DFT results

amorphous In-Ga oxide (In:Ga = 1:2), O atom (bonded to 2 In and 1 Ga; 3.03 Å from the defect) at an O vacancy (charge 0; the missing O was bonded to 2 In and 1 Ga; nearest metals In at 1.6 Å, Ga at 1.8 Å, In at 2.7 Å, Ga at 3.0 Å and Ga at 3.3 Å) | HSE06 on r2SCAN geometries (remark: such values missed their lab check; a learned potential made the glass) | ¹⁷O quadrupole coupling C_Q (eQV_zz/h) 5.96 MHz
amorphous In-Ga-Zn oxide (In:Ga:Zn = 1:2:1), O atom (bonded to 2 Ga and 1 Zn at 1.88 to 1.95 Å), defect-free, quenched sample 7 | r2SCAN (remark: such values missed their lab check; a learned potential made the glass) | ¹⁷O quadrupole coupling C_Q (eQV_zz/h) 5.57 MHz | quadrupole asymmetry parameter η 0.52
non-crystalline In–Ga–Zn oxide with [In]:[Ga]:[Zn] = 3:1:1, O atom (bonded to 3 In and 1 Zn; 2.63 Å from the defect) at an O vacancy holding two H (charge 0; as two H on metals; the missing O was bonded to 3 In and 1 Zn; nearest metals In at 2.1 Å, In at 2.1 Å, Zn at 2.3 Å, In at 2.5 Å and Zn at 2.9 Å) | LAK on r2SCAN geometries (remark: such values missed their lab check; a learned potential made the glass) | ¹⁷O quadrupole coupling C_Q (eQV_zz/h) 1.23 MHz
low-density amorphous InGaZnO4 (5.24 g/cm³), O atom (bonded to 2 In and 2 Zn; 3.98 Å from the defect) at an O vacancy with one H 3.1 Å away (charge -1; as H on metal; the missing O was bonded to 1 In, 2 Ga and 1 Zn; the metals nearest to the vacant site are Zn at 1.6 Å, In at 2.0 Å, Ga at 2.3 Å, In at 3.2 Å and Ga at 3.4 Å) | r2SCAN (remark: such values missed their lab check; a learned potential made the glass; it may ionize in a larger cell; metals trap two of the electrons, and in HSE06 such forms are almost never as stable as charge +1) | ¹⁷O quadrupole coupling C_Q (eQV_zz/h) 3.16 MHz | quadrupole asymmetry parameter η 0.81